First-principles data

Compound; Space group; Method; E_onset (direct absorption, α = 10/μm) [eV]; α_direct at λ = 589 nm [per μm]
tetragonal BiBaS2F; P4/nmm; r²SCAN shifted to the HSE06 gap with spin–orbit coupling; 1.55; 39